Simulation summary

With r2SCAN+rVV10, we obtain for the band of the bend of NH bonded to Hf and Si (one mode per cell) at the reacting site after the step N-H* + HfCl4 → N-HfCl3* + HCl on α-cristobalite SiO2(101) with 4.9 NH2 per nm² (1.6 nm² cell) (remark: such values missed their lab check in r2SCAN+rVV10; one of several forms of this termination; the product may have lower forms) a harmonic wavenumber of 1121 cm-1.